Computed values

compound	space group	case	functional	remark	result
W7Mo24Cr(3 3 1)	Fm-3m	spin polarization neglected	r²SCAN	-	specific surface energy 3.3 J/m^2
MgIrO4	P21/c	-	r²SCAN	-	rigidity modulus 78 GPa; Young's modulus E 204 GPa
LaBiOS2	P4/nmm	-	vdW-DF3-opt2	-	formation energy -1.9 eV per atom
PZT 75/25 (Pb4Zr3TiO12)	I4mm	-	HSE06	-	magnetic moment per atom 0.0 Bohr magnetons per atom
AgAlP2S6	Fdd2	-	r2SCAN+rVV10	-	volume per atom 22 Å^3/atom
Ag8In7TcTe8Se8(1 1 0)	C2	-	r²SCAN	may be polar	specific surface energy 0.3 J/m^2
CaNi3Ga2	P6/mmm	-	r²SCAN	-	calculated band gap Eg 0.0 eV
BaCaSn	Pnma	-	r2SCAN+rVV10	-	magnetic moment per atom 0.0 Bohr magnetons per atom
TaNb4C4	I4/m	single selenium impurity atom	r²SCAN	-	E_sol(Se_C) 2.26 eV; enthalpy of solution of Se substituting for C at the solubility limit 3.60 eV; change in supercell volume on replacing one carbon atom with selenium 13.2 Å³
Bi6Cr2O15	Ccc2	-	r2SCAN+rVV10	-	flatness of the equilibrium crystal habit 1.01; mean surface energy of the equilibrium morphology 0.62 J/m^2
Mg2SbN	P63/mmc	(0001) surface	r²SCAN	-	specific surface energy 1.0 J/m^2
AgHf7O16	P1	-	PBE0	the magnetic order is undecided	maximum on-site magnetic moment 0.49 Bohr magnetons; saturation magnetisation μ_0M_s 0.04 T
V2C	Pbcn	interstitial Br	r²SCAN	with the framework broken	binding energy of a single interstitial Br atom -4.62 eV
Hf3Te2	I4/mmm	(001) surface	rev-vdW-DF2	-	workfunction 4.2 eV
LaMoO4(1 3 -1)	C2/c	-	r2SCAN+U	-	specific surface energy 0.9 J/m^2
VAgAl	P4/nmm	-	r²SCAN	-	volume per atom 15 Å^3/atom
CuCrTeO6(1 0 0)	Pnn2	-	r2SCAN+U	-	workfunction 6.8 eV
ZnAlAsS	Pmn21	-	QSGW with the vertex	-	Eg (QSGW with vertex corrections) 3.06 eV; minimum direct band gap from QSGW with vertex corrections 3.11 eV
Mg2VO3	Immm	-	HSE06	-	maximum on-site magnetic moment 2.18 Bohr magnetons; saturation magnetisation μ_0M_s 0.00 T; min(E_non-FM) − EFM -180 meV per magnetic atom
ScZr4N4	I4/m	-	r²SCAN	-	volume per atom 13 Å^3/atom
Ba3HfTa4O15	Pc	(010) surface	HSE06, as a correction to r2SCAN+rVV10	a learned potential puts a cut that couldn't be used 0.12 J/m² lower	ionisation potential at the HSE06 level 6.73 eV; electron affinity (EA) from the HSE06 hybrid functional 2.89 eV
Na2Lu2B2TeO10	P21/c	-	r2SCAN+rVV10	-	B0 117 GPa
MnPd2	Pnma	(010) surface	r²SCAN	-	specific surface energy 1.7 J/m^2
Ti3VN	P2/m	-	r²SCAN	-	crystallographic density Dx 5.00 g cm⁻³; formation energy ΔEcp relative to the most competing phases 71 meV/atom; E_coh 5.51 eV per atom; DOS at EF 0.60 per eV per atom
AuGaS2	P3m1	-	r²SCAN	-	crystallographic density Dx 7.34 g cm⁻³; formation energy ΔEcp relative to the most competing phases 212 meV/atom; E_coh 3.36 eV per atom
BeGeP2	I-42d	-	HSE06	-	volume per atom 17 Å^3/atom
UPd2Al3(30-31)	P6/mmm	-	r²SCAN	-	specific surface energy 1.7 J/m^2
NdMg3	Fm-3m	(110) surface	RPBE	-	H adsorption energy (RPBE) -0.454 eV; *CO adsorption energy ΔE from RPBE -1.55 eV; RPBE ΔΔE_ads (H − CO) 1.10 eV
Zn2GaO2N	Cmc21	point defect O_i	the study of a defect (r2SCAN, against HSE06's band edges)	-	E_f(defect) at EF = (EV + EC)/2 for the most favorable chemical potentials 4.12 eV; interstitial formation energy at mid-gap (elemental reference) 0.85 eV
Ti3MnCo4(01-18)	R-3m	-	r²SCAN	-	workfunction 4.4 eV
ScWN2	P-1	-	r2SCAN+rVV10	-	crystallographic density Dx 10.22 g cm⁻³; formation energy ΔEcp relative to the most competing phases 42 meV/atom; E_coh 6.90 eV per atom
La2MgHfO6	P21/c	-	r2SCAN+U ΔSCF, scaled to measurement	-	predicted lowest Ce³⁺ 4f → 5d excitation energy 3.99 eV